{"compound": "Pt5SnGe", "space_group": "P4/mmm", "method": "r2SCAN", "C_abs/V of a small sphere in water (400–700 nm) [μm²/μm³]": 12, "C_abs/V of a small sphere in water (700–1350 nm) [μm²/μm³]": 2.1}
{"compound": "SrCu3Ge", "space_group": "P4/nmm", "method": "r2SCAN", "C_abs/V of a small sphere in water (400–700 nm) [μm²/μm³]": 25, "C_abs/V of a small sphere in water (700–1350 nm) [μm²/μm³]": 5.9}
{"compound": "Nb2V3Rh", "space_group": "P63/mmc", "method": "r2SCAN", "C_abs/V of a small sphere in water (400–700 nm) [μm²/μm³]": 10, "C_abs/V of a small sphere in water (700–1350 nm) [μm²/μm³]": 3.4}
{"compound": "Ba3Pd9Sn2", "space_group": "Immm", "method": "r2SCAN", "C_abs/V of a small sphere in water (400–700 nm) [μm²/μm³]": 20, "C_abs/V of a small sphere in water (700–1350 nm) [μm²/μm³]": 5.6}
{"compound": "MgHf2Zr", "space_group": "P4/mmm", "method": "r2SCAN", "C_abs/V of a small sphere in water (400–700 nm) [μm²/μm³]": 16, "C_abs/V of a small sphere in water (700–1350 nm) [μm²/μm³]": 4.1}
{"compound": "ZrRh5As", "space_group": "P4/mmm", "method": "r2SCAN", "C_abs/V of a small sphere in water (400–700 nm) [μm²/μm³]": 11, "C_abs/V of a small sphere in water (700–1350 nm) [μm²/μm³]": 5.1}
{"compound": "FeNiAl2", "space_group": "P4/mmm", "method": "r2SCAN", "C_abs/V of a small sphere in water (400–700 nm) [μm²/μm³]": 20, "C_abs/V of a small sphere in water (700–1350 nm) [μm²/μm³]": 4.7}
{"compound": "Tb2Ni5C3", "space_group": "P4/mbm", "method": "r2SCAN", "C_abs/V of a small sphere in water (400–700 nm) [μm²/μm³]": 19, "C_abs/V of a small sphere in water (700–1350 nm) [μm²/μm³]": 6.0}
{"compound": "Cu2SeS3", "space_group": "Pm", "method": "r2SCAN", "C_abs/V of a small sphere in water (400–700 nm) [μm²/μm³]": 19, "C_abs/V of a small sphere in water (700–1350 nm) [μm²/μm³]": 20}
{"compound": "Sc3AgN", "space_group": "P4/mbm", "method": "r2SCAN", "C_abs/V of a small sphere in water (400–700 nm) [μm²/μm³]": 18, "C_abs/V of a small sphere in water (700–1350 nm) [μm²/μm³]": 7.5}
{"compound": "Cr3Ga", "space_group": "Fm-3m", "method": "r2SCAN", "C_abs/V of a small sphere in water (400–700 nm) [μm²/μm³]": 9.7, "C_abs/V of a small sphere in water (700–1350 nm) [μm²/μm³]": 4.5}
{"compound": "BaCaPd4In2", "space_group": "P-6m2", "method": "r2SCAN", "C_abs/V of a small sphere in water (400–700 nm) [μm²/μm³]": 31, "C_abs/V of a small sphere in water (700–1350 nm) [μm²/μm³]": 6.3}
{"compound": "Ta4GaC2", "space_group": "Cmcm", "method": "r2SCAN", "C_abs/V of a small sphere in water (400–700 nm) [μm²/μm³]": 13, "C_abs/V of a small sphere in water (700–1350 nm) [μm²/μm³]": 4.6}
{"compound": "MgIrCuGa", "space_group": "F-43m", "method": "r2SCAN", "C_abs/V of a small sphere in water (400–700 nm) [μm²/μm³]": 26, "C_abs/V of a small sphere in water (700–1350 nm) [μm²/μm³]": 3.6}
{"compound": "Y6P2NS3", "space_group": "C2/m", "method": "r2SCAN", "C_abs/V of a small sphere in water (400–700 nm) [μm²/μm³]": 14, "C_abs/V of a small sphere in water (700–1350 nm) [μm²/μm³]": 25}
{"compound": "Ba2RhPdGa6", "space_group": "R-3m", "method": "r2SCAN", "C_abs/V of a small sphere in water (400–700 nm) [μm²/μm³]": 16, "C_abs/V of a small sphere in water (700–1350 nm) [μm²/μm³]": 4.9}